| formula | functional | remark | energy change of the surface reaction, each species adsorbed on its own [eV] |
|---|---|---|---|
| surface reaction Ru(CH3)F4(ads) + H(ads) → RuF4(ads) + CH4(ads) on Ru(0001) | optB88-vdW//rev-vdW-DF2 | this method puts whole depositions too far uphill | -0.14 |